Simulation summary

crystal & symmetry & case & method & remark & result \\
\hline
rhombohedral indium gallium zinc oxide & R3m, no. 160 & W-for-In substitution, ordered structure, +3 charge state & DFT-PBEsol & its small supercell probably lowers the symmetry & W self-force constant along the softest principal axis 23.6 eV/Å²; on-site force constant of W along the intermediate principal axis 34.4 eV/Å²; on-site force constant of W along the stiffest direction 34.6 eV/Å² \\
α-alumina & R-3c, no. 167 & W-for-Al substitution, charge-neutral, N↑ − N↓ = 3 & DFT-r2SCAN & - & W self-force constant along the softest principal axis 32.5 eV/Å²; on-site force constant of W along the intermediate principal axis 39.0 eV/Å²; on-site force constant of W along the stiffest direction 39.0 eV/Å² \\
zinc blende aluminum phosphide & - & W-for-Al substitution, charge state +1, 2 unpaired electrons & DFT-PBEsol & - & diagonal element of the isotropic on-site force-constant matrix of W 19.1 eV/Å² \\
cubic boron nitride & F-43m, no. 216 & W-for-B substitution, uncharged, spin magnetic moment 1 μ$_{B}$ & DFT-r2SCAN & the force constants are rough & W self-force constant along the softest principal axis 35.7 eV/Å²; on-site force constant of W along the intermediate principal axis 35.9 eV/Å²; on-site force constant of W along the stiffest direction 45.7 eV/Å² \\
bixbyite In2O3 & Ia-3 & W on In's site, C2-symmetric In site, charge +3 & DFT-PBEsol & - & W self-force constant along the softest principal axis 33.5 eV/Å²; on-site force constant of W along the intermediate principal axis 38.2 eV/Å²; on-site force constant of W along the stiffest direction 45.1 eV/Å² \\
tetragonal rutile tin dioxide & - & W-for-Sn substitution, defect charge of +2 & DFT-r2SCAN & - & W self-force constant along the softest principal axis 27.5 eV/Å²; on-site force constant of W along the intermediate principal axis 31.9 eV/Å²; on-site force constant of W along the stiffest direction 42.6 eV/Å² \\
zinc blende gallium phosphide & F-43m, no. 216 & W-for-Ga substitution, charge state +1, 2 unpaired electrons & DFT-r2SCAN & - & diagonal element of the isotropic on-site force-constant matrix of W 19.6 eV/Å² \\